Calculated properties

- AlGa3B2P6 (Pm): RPBE (remark: doubtful: it includes the strain energy of another functional's geometry) ΔE_mix vs. Pm Ga2BP3 and Pm Al2BP3 2.474 meV/atom